Simulation summary

Formula; Space group; Method; Result
CoCu₂K₃F₉; P4/mmm, tetragonal; HSE; "highest Co on-site moment magnitude within atom-centered spheres 2.64 μB; highest Cu on-site moment magnitude within atom-centered spheres 0.86 μB"
NaAc2MnO6; P21/c; HSE; "highest Mn on-site moment magnitude within atom-centered spheres 2.73 μB; highest O on-site moment magnitude within atom-centered spheres 0.50 μB"